When an In atom (bonded to 5 O; 3.94 Å from the defect) at an O vacancy holding two H (charge 0; as two H on metals; the missing O was bonded to 2 In and 2 Zn; nearest metals Zn at 1.8 Å, Zn at 2.0 Å, In at 2.2 Å, Ga at 3.4 Å and Ga at 3.5 Å) in amorphous InGaZnO4 (cooled at 270 K/ps) is calculated with LAK on r²SCAN geometries (remark: such values missed their lab check, which had only other elements; a learned potential made the glass; includes a lasting rearrangement of the glass), the nuclear quadrupole interaction constant C_Q(¹¹⁵In) is 333 MHz.

We ran r2SCAN on an In atom (bonded to 6 O; 2.59 Å from the defect) at interstitial H (charge -1; as a hydroxyl; nearest metals In at 2.6 Å, In at 2.6 Å, In at 2.7 Å, Ga at 2.8 Å and In at 2.8 Å) in amorphous In-Ga-Zn oxide (In:Ga:Zn = 2:2:1) (remark: such values missed their lab check, which had only other elements; a learned potential made the glass; it may ionize in a larger cell; metals trap two of the electrons, and in HSE06 such forms are almost never as stable as charge +1) and found that its nuclear quadrupole interaction constant C_Q(¹¹⁵In) is -104 MHz and its electric-field-gradient (EFG) asymmetry η is 0.15.

We ran r2SCAN on an In atom (bonded to 6 O; 2.87 Å from the defect) at an O vacancy holding one H (charge -1; as H on metal; the missing O was bonded to 3 In; nearest metals In at 1.5 Å, In at 2.1 Å, In at 2.4 Å, Zn at 2.4 Å and In at 3.6 Å) in amorphous indium zinc oxide with an atomic In:Zn ratio of 2:1 (remark: such values missed their lab check, which had only other elements; a learned potential made the glass; it may ionize in a larger cell; metals trap two of the electrons, and in HSE06 such forms are almost never as stable as charge +1; includes a lasting rearrangement of the glass) and found that its nuclear quadrupole interaction constant C_Q(¹¹⁵In) is -147 MHz and its electric-field-gradient (EFG) asymmetry η is 0.68.

We ran r2SCAN on an In atom (bonded to 5 O at 2.07 to 2.22 Å) in amorphous In-Ga-Zn-O (In:Ga:Zn = 3:2:1) (defect-free quenched configuration #2) (remark: such values missed their lab check, which had only other elements; a learned potential made the glass) and found that its nuclear quadrupole interaction constant C_Q(¹¹⁵In) is 247 MHz and its electric-field-gradient (EFG) asymmetry η is 0.20.

We ran r2SCAN on an In atom (bonded to 5 O; to 6 O without the defect; 2.36 Å from the defect) at an O vacancy (charge +2; the missing O was bonded to 3 In and 1 Zn; nearest metals In at 2.3 Å, In at 2.4 Å, In at 2.4 Å, Zn at 2.7 Å and Ga at 3.6 Å) in amorphous In-Ga-Zn oxide (In:Ga:Zn = 4:1:1) (remark: such values missed their lab check, which had only other elements; a learned potential made the glass; includes a lasting rearrangement of the glass) and found that its nuclear quadrupole interaction constant C_Q(¹¹⁵In) is -282 MHz and its electric-field-gradient (EFG) asymmetry η is 0.53.

We ran HSE06 on r²SCAN geometries on an In atom (bonded to 6 O; 3.72 Å from the defect) at interstitial H (charge -1; as H on metal; nearest metals In at 1.8 Å, Ga at 2.0 Å, Ga at 2.6 Å, Zn at 2.8 Å and In at 3.4 Å) in amorphous In-Ga-Zn-O (In:Ga:Zn = 5:1:3) (remark: such values missed their lab check, which had only other elements; a learned potential made the glass; usually not the lowest form at this charge) and found that its nuclear quadrupole interaction constant C_Q(¹¹⁵In) is 207 MHz.

When an In atom (bonded to 5 O; 3.79 Å from the defect) at an O vacancy (charge +2; the missing O was bonded to 4 In; nearest metals In at 2.1 Å, In at 2.3 Å, In at 2.7 Å, In at 2.9 Å and In at 3.2 Å) in amorphous In-Ga-Zn oxide (In:Ga:Zn = 10:1:1) is calculated with r2SCAN (remark: such values missed their lab check, which had only other elements; a learned potential made the glass), the nuclear quadrupole interaction constant C_Q(¹¹⁵In) is 316 MHz and the electric-field-gradient (EFG) asymmetry η is 0.07.

When an In atom (bonded to 5 O; 3.88 Å from the defect) (the lower in coupling of 2 such) at an O vacancy holding one H (charge +1; as H on metal; the missing O was bonded to 1 In, 1 Ga and 2 Zn; nearest metals In at 1.9 Å, Zn at 2.0 Å, Zn at 2.1 Å, Ga at 2.2 Å and Ga at 3.6 Å) in amorphous In-Ga-Zn-O (In:Ga:Zn = 2:1:1) is calculated with LAK on r²SCAN geometries (remark: such values missed their lab check, which had only other elements; a learned potential made the glass), the nuclear quadrupole interaction constant C_Q(¹¹⁵In) is -281 MHz.

We ran LAK on r²SCAN geometries on an In atom (with a share of the trapped electrons; neighbours O at 2.14, 2.15 and 2.17 Å; nearest metal Zn at 2.63 Å; 1.3 Å from the defect) at an O vacancy (charge 0; the missing O was bonded to 1 In and 3 Zn; nearest metals In at 1.3 Å, Zn at 1.7 Å, Zn at 2.4 Å, Zn at 2.6 Å and Zn at 3.5 Å) in amorphous indium zinc oxide with an atomic In:Zn ratio of 1:2 (remark: such values missed their lab check, which had only other elements; a learned potential made the glass; the sign means little, as η is near 1) and found that its nuclear quadrupole interaction constant C_Q(¹¹⁵In) is -329 MHz and its electric-field-gradient (EFG) asymmetry η is 0.85.

When an In atom (bonded to 5 O; to 6 O without the defect; 2.66 Å from the defect) at an O vacancy (charge +2; the missing O was bonded to 4 In; nearest metals In at 2.2 Å, In at 2.3 Å, In at 2.3 Å, In at 2.7 Å and In at 3.6 Å) in amorphous In2O3 is calculated with r2SCAN (remark: such values missed their lab check, which had only other elements; a learned potential made the glass; includes a lasting rearrangement of the glass), the nuclear quadrupole interaction constant C_Q(¹¹⁵In) is 350 MHz and the electric-field-gradient (EFG) asymmetry η is 0.56.

When an In atom (with a share of the trapped electrons; neighbours O at 2.13, 2.21, 2.29 and 2.36 Å; nearest metal Zn at 2.83 Å; 1.67 Å from the defect) at an O vacancy (charge 0; the missing O was bonded to 2 In and 1 Zn; nearest metals Zn at 1.7 Å, In at 1.7 Å, In at 2.1 Å, In at 3.2 Å and In at 3.4 Å) in amorphous In-Zn oxide (In:Zn = 1:1) is calculated with HSE06 on r²SCAN geometries (remark: such values missed their lab check, which had only other elements; a learned potential made the glass; the sign means little, as η is near 1), the nuclear quadrupole interaction constant C_Q(¹¹⁵In) is -189 MHz and the electric-field-gradient (EFG) asymmetry η is 0.90.

When an In atom (bonded to 5 O; 3.29 Å from the defect) at interstitial H (charge -1; as H on metal; nearest metals Ga at 1.6 Å, Ga at 2.1 Å, Zn at 2.9 Å, Ga at 3.2 Å and Ga at 3.2 Å) in amorphous In-Ga-Zn oxide (In:Ga:Zn = 2:1:2) is calculated with r2SCAN (remark: such values missed their lab check, which had only other elements; a learned potential made the glass; usually not the lowest form at this charge), the nuclear quadrupole interaction constant C_Q(¹¹⁵In) is 281 MHz and the electric-field-gradient (EFG) asymmetry η is 0.69.

We ran HSE06 on r²SCAN geometries on an In atom (bonded to 5 O at 2.06 to 2.24 Å) in amorphous In-Ga-Zn-O (In:Ga:Zn = 5:1:6) (defect-free quenched configuration #2) (remark: such values missed their lab check, which had only other elements; a learned potential made the glass) and found that its nuclear quadrupole interaction constant C_Q(¹¹⁵In) is -262 MHz.

When an In atom (bonded to 5 O at 2.05 to 2.20 Å) in amorphous In-Ga oxide (In:Ga = 3:1) (defect-free, quenched sample 3) is calculated with LAK on r²SCAN geometries (remark: such values missed their lab check, which had only other elements; a learned potential made the glass), the nuclear quadrupole interaction constant C_Q(¹¹⁵In) is -254 MHz.

When an In atom (bonded to 6 O; 3.57 Å from the defect) at interstitial H (charge -1; as H on metal; nearest metals Ga at 1.6 Å, Zn at 2.0 Å, Zn at 2.1 Å, Zn at 3.2 Å and Zn at 3.3 Å) in amorphous In-Ga-Zn-O (In:Ga:Zn = 1:3:6) is calculated with LAK on r²SCAN geometries (remark: such values missed their lab check, which had only other elements; a learned potential made the glass; usually not the lowest form at this charge), the nuclear quadrupole interaction constant C_Q(¹¹⁵In) is 320 MHz.

When an In atom (bonded to 6 O; 2.85 Å from the defect) at interstitial H (charge -1; as a hydroxyl; nearest metals Ga at 2.5 Å, In at 2.5 Å, Ga at 2.5 Å, Ga at 2.8 Å and In at 2.9 Å) in amorphous indium gallium oxide with an atomic In:Ga ratio of 1:5 is calculated with r2SCAN (remark: such values missed their lab check, which had only other elements; a learned potential made the glass; metals trap two of the electrons, and in HSE06 such forms are almost never as stable as charge +1), the nuclear quadrupole interaction constant C_Q(¹¹⁵In) is -205 MHz and the electric-field-gradient (EFG) asymmetry η is 0.56.